Simulation summary

Within r2SCAN+rVV10, an F atom (bonded to W; F-W 1.83 Å; one of 2 alike) of intact adsorbed WF6 on bare (-111) surface of monoclinic ZrO2 (adsorbed at a surface density of 0.75 × 10¹⁴ per cm²) (remark: at best metastable, as a reacted form is lower) is found to have a vertical position with respect to the top non-H surface atom prior to adsorption of 1.9 Å.
An F atom (bonded to S; F-S 1.60 Å) of intact adsorbed SF4 on clean α-Al2O3(0001) slab (adsorbed at a surface density of 0.73 × 10¹⁴ per cm²) was studied in r2SCAN+rVV10 (remark: partly dissociated, with a bond stretched by over 18%; at best metastable, as a reacted form is lower), where its vertical position with respect to the top non-H surface atom prior to adsorption equals 3.5 Å.